{"compound": "In2AlAs2Sb", "space_group": "P-3m1", "method": "DFT (PBEsol)", "average volume per atom [Å³ per atom]": 22.6}
{"compound": "Ag3In2Sn2", "space_group": "I4mm", "system": "ε_biax = +1% in the (001) plane", "method": "PET-OMat-S (machine-learned potential)", "average volume per atom [Å³ per atom]": 23.2}